M-type lutetium tantalate, Ir incorporated on the Lu sublattice, on 1 of 4 sublattice sites by hybrid DFT (HSE06) => cell parameter a 6.915 Å, unit-cell edge length b 10.90 Å, unit cell dimension c 4.954 Å, ⟨d⟩ from the doped site to its 8 NNs 2.347 Å, relative variation of the volume per atom -1.429 %
CaZrCu₂ in #123, Ta incorporated on the Zr sublattice, on 1 of 8 sublattice sites by DFT (PBEsol) => substitution energy E_sub 1.0 eV
Mn₂Fe₂Co(0001) in #166, 9.9 Å thick layer by vdW-DF3-opt1 => WF 5.5 eV
RbKMgH₄ in #107 by DFT (PBEsol) => stiffness matrix element C33 36.60 GPa, stiffness matrix element C44 12.21 GPa, ν (Hill average) 0.202, polycrystalline longitudinal elastic wave velocity vl 4.418 km s⁻¹, S-wave velocity of the polycrystalline material 2.700 km s⁻¹, ΘD (elastic) 351.1 K
P₂S₇ in #2, neutral P vacancy (site 1 of 2), supercell of 36 atoms by r2SCAN+D3(BJ) (remark: doubtful) => computed largest gap near EF 0.855 eV
PtNiF₂(112̄0) in #166, 4.2 Å thick layer by r2SCAN+rVV10 => net magnetic moment μ 0.6 μB per atom
Y₅Ir₄Ni in #123 by GAM (remark: doubtful: it includes the strain energy of another functional's geometry) => E_f -0.5 eV per atom
ordered Zr₀.₂₅Ti₀.₇₅MoGe in #6 by DFT (PBEsol) => electronic DOS in a window of about ±0.4 eV centered on the Fermi energy 0.538 states/eV per atom, mixing enthalpy with respect to Pnma ZrMoGe and Pnma TiMoGe 9.462 meV per atom
ordered Sc₀.₅In₀.₅N in #51, O incorporated on the N sublattice (next to 5 In and 1 Sc), on 1 of 16 sublattice sites by r2SCAN+rVV10 => computed largest gap near EF 1.504 eV, computed gap between the highest occupied and lowest unoccupied levels 0.000 eV
B20 nickel monosilicide in #198, Sn incorporated on the Si sublattice, with 12.5% tin by DFT (r2SCAN) => electronic DOS in a window of about ±0.4 eV centered on the Fermi energy 0.347 states/eV per atom
La₂PdAgGe₂ in #187, neutral N interstitial defect, 24-site supercell, all Δμ = 0 relative to the elemental phases by DFT (r2SCAN) => formation energy E_f -0.8 eV
Ti₄VIr₃(100) in #139, 6.5 Å thick layer by DFT (r2SCAN) => WF 4.4 eV
Ba2CaPbTi4O12 in Fmm2 by HISS (remark: doubtful: the cell and its end members may not have kept one structure) => mixing enthalpy with respect to Pmm2 BaPbTi₂O₆ and Pmm2 BaCaTi₂O₆ 1.466 meV per atom
K₂PbHfSe₄ in #10, Nb incorporated on the Hf sublattice, on 1 of 4 sublattice sites by DD-RSH-CAM => computed largest gap near EF 1.538 eV, computed gap between the highest occupied and lowest unoccupied levels 1.538 eV, total spin magnetic moment of the cell 1 Bohr magnetons, largest local magnetic moment (spin contribution) 0.877 Bohr magnetons
LaPt, (110)-cut slab, roughly 13 Å in thickness, outermost La sites occupied by Sc by vdW-DF3-opt2 => WF 4.2 eV
MgNi₂Ga(110) in #123, 6.2 Å thick layer by DFT (PBEsol) => surface energy σ 1.4 J/m2